Relaxed structures from a DFT study of the gas-phase abstraction Al(CH3)3 + NH2 → Al(CH2)(CH3)2 + NH3

They can include metastable forms and fragments. Learned potentials proposed many of the starting structures.

The products' complex (1 Al, 3 C, 11 H and 1 N atoms, doublet), relaxed in ωB97X-D3(BJ):
16
pbc="F F F"
Al -0.168 0.084 -0.277
C 0.357 1.963 0.036
H -0.288 2.47 0.778
H 0.284 2.557 -0.892
H 1.401 2.066 0.387
C 1.056 -1.07 -1.313
H 1.061 -0.788 -2.381
H 0.77 -2.137 -1.278
H 2.105 -1.002 -0.971
C -2.086 -0.269 -0.472
H -0.04 -1.674 1.663
H -2.515 -1.182 -0.915
H -2.886 0.442 -0.21
N 0.183 -0.683 1.63
H 1.157 -0.568 1.896
H -0.392 -0.208 2.319

The reactants' complex (1 Al, 3 C, 11 H and 1 N atoms, doublet), relaxed in ωB97X-D3(BJ):
16
pbc="F F F"
Al 0.17 -0.249 0.418
C 1.83 0.787 0.277
H 2.517 0.379 -0.485
H 1.644 1.845 0.026
H 2.374 0.778 1.238
C -0.662 0.382 -1.846
H -1.585 -0.201 -1.85
H 0.184 0.023 -2.438
H -0.716 1.447 -1.603
C -1.422 0.397 1.366
H -1.273 0.337 2.459
H -1.65 1.45 1.133
H -2.322 -0.198 1.133
N 0.282 -2.012 0.126
H 1.092 -2.489 -0.239
H -0.462 -2.675 0.284
